DFT results

formula & system & method & remark & C 1s XPS binding energy referred to the vacuum level of the surface before adsorption and calibrated to a single measured peak [eV] \\
\hline
amorphous SiO$_2$ with 4.1 OH groups/nm² & C atom (in C12H33HfN4; bonded to 3 H and C; C-C 1.52 Å) of reacted Hf(NEtMe)4 (turned into C12H33HfN4 (with H from the slab, on O)), areal coverage of 0.69 per square nanometer & PBEsol ΔSCF on r2SCAN+rVV10 geometries & its lab check passed, but had no case like this; one small patch, and a learned potential made the glass; the surface is metastable, as it has a lower form; other products may be lower & 290.10 \\